Computed values

Compound & Space group & System & Theory & Remark & Magnetic moment per atom [μ_B/atom] \\
\hline
Pb₃Cu₃VTi & P4mm, no. 99 & - & DFT (PBEsol) & - & 0.3 \\
PdCoGe & P4/nmm, no. 129 & on the lattice of TiPdGe & WC & - & 0.2 \\
Sn₂MnZr & Pmm2, no. 25 & spins alternating (100) planes & DFT (PBE) & - & 0.0 \\
Al₂Ni₃Mn & P4/mmm, no. 123 & -2.25% uniaxial strain along [100], other dimensions held & DFT (PBEsol) & - & 0.7 \\
VZrN₂ & Pmm2, no. 25 & - & DFT (r2SCAN) & - & 0.3 \\
FeRbTe₂ & C2/c, no. 15 & -1.5% biaxial strain in the (100) plane & DFT (r2SCAN) & - & 0.0 \\
CsCl-type HgMn & Pm3̄m, no. 221 & - & MS2 & not the ground state & 2.0 \\
NiCo₅Fe₂ & P4/mmm, no. 123 & +2% uniaxial strain along [001] & DFT (PBEsol) & - & 1.7 \\
WMnYO₆ & C2/c, no. 15 & - & PBE+U & - & 0.4 \\
Fe₂Mn₂Bi₂O₉ & P2₁/c, no. 14 & - & DFT (r2SCAN) & - & 0.0 \\
Ge2VSbTe5 & P3m1 & -0.5% uniaxial strain along [11-20] & DFT-LDA & - & 0.2 \\
spinel Co₃O₄ & - & - & optB88-vdW & - & 0.0 \\